crystal & case & functional & remark & ionization potential [eV] \\
\hline
GeSe & two-dimensional structure & MS2 & - & 4.49 \\
Sn$_2$GeMgO$_4$ & two-dimensional structure, uniaxial ε = +1.6% along the shortest lattice translation & HSE06@PBE & doubtful & 5.27 \\
InGaSe2 & sheet & PBEsol+D3(BJ) & doubtful & 5.72 \\
Zr$_2$Se$_3$S$_3$ & two-dimensional structure & DFT-r2SCAN & doubtful & 6.07 \\